* initially bare anatase TiO2(101), after replacing 1.7 O per nm² by S, 1.16 nm^2 surface supercell: r²SCAN+rVV10 (remark: from a provisional projection) average Ti-O back-bond ICOHP before surface modification (bonds that stay intact, surface Ti that receives 1 added S) -4.08 eV, final-state average ICOHP of the unbroken back bonds to O of surface Ti atoms having 1 added S neighbours -4.20 eV